DFT results

Q: What does GGA-PBEsol give for Bi4O4SeTe [Cmmm, no. 65]?
A: The mean distance from Te to its 20 nearest neighbours is 3.588 Å.